First-principles data

monoclinic ordered SrSn2Sb1.5As0.5 [No. 8]
functional: DFT (r2SCAN)
highest Γ-point phonon frequency of the simulation cell: 165.4 1/cm
E_mix (ref. SrSn2Sb2 and SrSn2As2, both R-3m): 8.539 meV atom⁻¹

monoclinic SnCa2Ba3S6 [No. 5]
functional: DFT (r2SCAN)
D_calc: 3.875 g/cm^3
mean nearest-neighbor separation: 2.901 Å
cell parameter a: 7.552 Å
b lattice parameter: 13.01 Å
c-axis length: 7.400 Å
cell angle beta (conventional cell): 108.7 °